orthorhombic Ta$_2$Pd [#69], $\mathrm{V_{Ta}}^{0}$ center, tantalum-rich, 27 atoms/cell by r2SCAN+rVV10+SOC (remark: doubtful: it includes the strain energy of another functional's geometry) => energy of formation 3.02 eV
trigonal Sr$_2$Cu$_3$Al$_6$ [#157], $\mathrm{Al_{Cu}}^{0}$ center, 33 atoms per supercell, pure elements as reference by BEEF-vdW (remark: doubtful: it includes the strain energy of another functional's geometry) => energy of formation 0.19 eV
orthorhombic TiMo$_5$PtAl [#25], $\mathrm{Pt_{Ti}}^{0}$ center, 32 atoms per supercell, pure elements as reference by r2SCAN+D3(BJ)-ATM => energy of formation 0.26 eV
tetragonal Cs$_2$Rb$_2$OBr$_2$ [#139], $\mathrm{Li_{i}}^{0}$ center, 35 atoms per supercell, pure elements as reference by HSE06 (remark: doubtful: it includes the strain energy of another functional's geometry) => energy of formation 0.97 eV
Bi2Sb2Se3Te3 [C2/m], neutral Te vacancy (6-fold site), 30-atom cell, from the pure elements by rVV10 => energy of formation 1.85 eV
rhombohedral ScZrPSe [#160], $\mathrm{P_{Se}}^{0}$ center, 52 atoms per supercell, pure elements as reference by HSE06 (remark: doubtful: it includes the strain energy of another functional's geometry) => energy of formation 0.50 eV
tetragonal LaIrCoSi$_2$ [#119], $\mathrm{Si_{Co}}^{0}$ center, 25 atoms per supercell, pure elements as reference by r2SCAN-L (remark: doubtful: it includes the strain energy of another functional's geometry) => energy of formation 1.54 eV
triclinic CaRhAl$_{11}$ [#2], $\mathrm{Al_{i}}^{0}$ center, 26 atoms per supercell, pure elements as reference by r2SCAN+SOC (remark: doubtful: it includes the strain energy of another functional's geometry) => energy of formation 2.65 eV